According to HSE06, trigonal C2 Y3 (space group P$\bar{3}$m1, No. 164) (remark: doubtful: it includes the strain energy of another functional's geometry) has a formation energy from the elements of -0.41 eV atom⁻¹.

At the rMS-RPBEl level, monoclinic vanadium tetraphosphide (VP$_{4}$) (space group C2/c, No. 15) (remark: doubtful: it includes the strain energy of another functional's geometry) shows a formation energy from the elements of -0.33 eV atom⁻¹.

At the r2SCAN level, rhombohedral Li2 Na2 P2 Sr1 (space group R$\bar{3}$m, No. 166) shows a formation energy from the elements of -0.83 eV atom⁻¹.

According to HSE06, antiperovskite Co$_{3}$ZnC (remark: doubtful) has a formation energy from the elements of -0.03 eV atom⁻¹.

At the r2SCAN level, ZnAsSe (space group P-3m1) shows a formation energy from the elements of -0.38 eV atom⁻¹.

At the rVV10 level, hexagonal Mg1 Se2 Sn1 (space group P6$_{3}$mc, No. 186) shows a formation energy from the elements of -0.77 eV atom⁻¹.

According to PET-MAD-S 1.6+D3(BJ) (machine-learned potential), tetragonal Br2 Cl4 Rb2 Ti1 (space group I4/mmm, No. 139) has a formation energy from the elements of -2.10 eV atom⁻¹.

At the r2SCAN level, trigonal Hf1 N2 Pt2 Zr3 (space group P3m1, No. 156) shows a formation energy from the elements of -1.32 eV atom⁻¹.

At the MACE-MPA-0 (machine-learned potential) level, BaSr2Al3Sn3H3 (space group R3) shows a formation energy from the elements of -0.47 eV atom⁻¹.

At the LDA level, rhombohedral As1 Bi3 Se3 Te3 (space group R3m, No. 160) shows a formation energy from the elements of -0.21 eV atom⁻¹.

At the HSE06 level, tetragonal Ag5 Zr1 (space group P4/mmm, No. 123) (remark: doubtful: it includes the strain energy of another functional's geometry) shows a formation energy from the elements of 0.03 eV atom⁻¹.

At the r2SCAN+SOC level, monoclinic Ag4 Au1 Sn1 (space group C2, No. 5) shows a formation energy from the elements of -0.02 eV atom⁻¹.

At the PET-MAD-S 1.6+D3(BJ) (machine-learned potential) level, ZnCd2Al3Bi3Te3 (space group Cm) shows a formation energy from the elements of -0.26 eV atom⁻¹.

According to r2SCAN, TiNbZr4Zn6 (space group I4/mmm) has a formation energy from the elements of -0.23 eV atom⁻¹.

At the MS0 level, orthorhombic Bi2 Cd1 Sr2 (space group Cmc2$_{1}$, No. 36) shows a formation energy from the elements of -0.78 eV atom⁻¹.

At the WC level, tetragonal Au1 Pt1 Si2 Sr1 (space group I$\bar{4}$m2, No. 119) shows a formation energy from the elements of -0.69 eV atom⁻¹.